{"formula": "corundum-type V2O3", "case": "+2% strain applied along the [11-20] axis", "xc": "DFT-r2SCAN", "magnetic moment [μB per atom]": 0.80}